DFT results

Task: estimate the PET-OMat-S (machine-learned potential) result for FeRuCo4Ga8 (P4/mmm).
Answer: shear modulus (Hill average) 71.22 GPa, Young's modulus (Hill average) 184.4 GPa, highest zone-centre vibration of the computed cell 297.4 cm⁻¹, energy of mixing from FeCo2Ga4 and RuCo2Ga4 in the I4/mmm structure -3.270 meV/atom, Poisson's ratio (Hill average) 0.295 and longitudinal speed of sound in a polycrystal 5.460 km/s

Task: estimate the r2SCAN-L result for Cd5ZnS2Se4 (P31m, no. 157).
Answer: mean electron effective mass 0.11 m_e

Task: estimate the DFT-HSE06 result for Re substituting for Ga (ReGa) in hexagonal YGaO3 (P63cm, no. 185) (sublattice concentration 1/6) (remark: doubtful: the moment doesn't fit the electron count, so bands are partly filled on this k-mesh).
Answer: calculated widest gap near the Fermi level 1.886 eV, calculated gap between filled and empty levels 0.000 eV, net spin moment of the cell 3 μB and largest spin moment on one atom 2.598 μB

Task: estimate the DFT-r2SCAN result for Pd2Si (P31m).
Answer: density of states within about 0.4 eV of the Fermi level 0.201 states/eV per atom